Calculated properties

Na2LiBi (space group P63/mmc) | r2SCAN+rVV10 | computed smallest direct band-gap energy E_g,dir 0.52 eV | bandgap calculated with spin–orbit coupling (SOC) 0.00 eV
NaBa2AmO6 (space group Fm-3m) | HSE | computed smallest direct band-gap energy E_g,dir 3.78 eV | bandgap calculated with spin–orbit coupling (SOC) 3.40 eV | computed minimum direct band gap with spin-orbit coupling 3.40 eV
Cs2CdNiF6 (space group Fm-3m) | HSE | computed smallest direct band-gap energy E_g,dir 5.63 eV
Ag5BiSe4 (space group C2/m) | HSE | computed smallest direct band-gap energy E_g,dir 0.88 eV | bandgap calculated with spin–orbit coupling (SOC) 0.31 eV | computed minimum direct band gap with spin-orbit coupling 0.82 eV
CsGd2F7 (space group Cmmm) | HSE | computed smallest direct band-gap energy E_g,dir 8.63 eV
Sr₃Al₂P₄ (space group Pnnm, no. 58) | HSE | computed smallest direct band-gap energy E_g,dir 1.47 eV | bandgap calculated with spin–orbit coupling (SOC) 1.47 eV
Rb₂NaInCl₆ (space group Fm3̄m, no. 225) | HSE | computed smallest direct band-gap energy E_g,dir 4.64 eV | bandgap calculated with spin–orbit coupling (SOC) 4.62 eV
BiBO₃ (bismuth orthoborate) (space group R3̄c, no. 167) | r²SCAN | computed smallest direct band-gap energy E_g,dir 3.78 eV | bandgap calculated with spin–orbit coupling (SOC) 2.32 eV
Bi₂O₂(SO₃) (space group P1, no. 1) | HSE | computed smallest direct band-gap energy E_g,dir 3.82 eV | bandgap calculated with spin–orbit coupling (SOC) 2.57 eV | computed minimum direct band gap with spin-orbit coupling 3.30 eV
CsPaB₂O₆ (space group Pmn2₁, no. 31) | HSE | computed smallest direct band-gap energy E_g,dir 5.39 eV | bandgap calculated with spin–orbit coupling (SOC) 4.85 eV | computed minimum direct band gap with spin-orbit coupling 5.07 eV
Cu₃AsSeS₃ (space group Cm, no. 8) | HSE | computed smallest direct band-gap energy E_g,dir 0.59 eV | bandgap calculated with spin–orbit coupling (SOC) 0.39 eV | computed minimum direct band gap with spin-orbit coupling 0.58 eV
Rb₃Ho₂YSe₆ (space group C2/m, no. 12) | r2SCAN+rVV10 (remark: 4f levels left out) | computed smallest direct band-gap energy E_g,dir 2.75 eV
Zr3N4 (space group Fd-3m) | HSE | computed smallest direct band-gap energy E_g,dir 1.78 eV | bandgap calculated with spin–orbit coupling (SOC) 1.59 eV [experimental value: Zr3N4 (cubic (c-Zr3N4), I-43d): band gap 1.6 eV]
PaHf₂Se₆ (space group C2/m, no. 12) | HSE | computed smallest direct band-gap energy E_g,dir 0.90 eV
Cs₂RbVF₆ (space group R3̄m, no. 166) | HSE | computed smallest direct band-gap energy E_g,dir 3.73 eV
MnPaSbO₆ (space group P3̄1c, no. 163) | HSE | computed smallest direct band-gap energy E_g,dir 4.13 eV | bandgap calculated with spin–orbit coupling (SOC) 3.85 eV